Simulation summary

Calculations on a C atom (in C7H18NSi, which has no bond to the surface; bonded to 3 H and Si; one of 3 alike) of reacted trimethyl(pyrrolidino)silane (turned into C7H18NSi (with H from the slab, with no bond to the surface)) on amorphous SiO2 with 4.1 OH groups/nm² (at a coverage of 0.69/nm²) with r²SCAN on r²SCAN+rVV10 geometries (remark: one small patch, and a learned potential made the glass; the surface is metastable, as it has a lower form; other products may be lower) yield a Q_Bader of C (ground state) of -0.81 e, a final-state Bader charge of C, including the core-hole charge of -1.40 e, a gain in QTAIM electron population of the adsorbate due to the core hole (exaggerates the charge transfer) of 0.04 and a highest minus lowest initial-state C 1s core-level shift (CLS) among like atoms of 0.25 eV.